Calculations on zircon-type HoPO$_{4}$ with HSE06 (remark: 4f levels left out) yield a calculated band gap of 8.11 eV.